Computed values

We ran PBE on strontium stannate (SrSnO₃) in P4/mmm, #123 (fixed SrRuO₃ cell) and found that its mean nearest-neighbour distance is 2.142 Å and its ⟨d_NN⟩ (Sn site, 6-fold coordination) is 1.984 Å. We ran PBE on Ti₆BSi₂ in P-62m, #189 ((0001)-plane biaxial strain: +3%, cell clamped out of plane) and found that its mean nearest-neighbour distance is 2.546 Å, its distance from boron to the closest atom in its first coordination shell is 2.347 Å and its maximum distance from B to its first-shell neighbors is 2.347 Å.